r2SCAN gives Ba₃Zn₃Ga₂ (Cmcm) a 11 component of the elastic stiffness tensor in Voigt notation of 55.2 GPa, a 12 component of the elastic stiffness tensor in Voigt notation of 15.7 GPa, a 13 component of the elastic stiffness tensor in Voigt notation of 24.1 GPa, a 22 component of the elastic stiffness tensor in Voigt notation of 40.9 GPa, a 23 component of the elastic stiffness tensor in Voigt notation of 17.3 GPa and a 33 component of the elastic stiffness tensor in Voigt notation of 43.3 GPa.
r2SCAN predicts that ZnBeSe₂ (Pmn2₁) has a main component Vzz of the EFG tensor at Zn of -0.97 ×10²¹ V/m², an EFG asymmetry (Zn) of 0.03, a Zn quadrupolar coupling magnitude of 2.87 MHz, a position of the highest-frequency peak in the zinc NQR spectrum of 0.860 MHz, a main component Vzz of the EFG tensor at Be of -0.052 ×10²¹ V/m² and an EFG asymmetry (Be) of 0.50.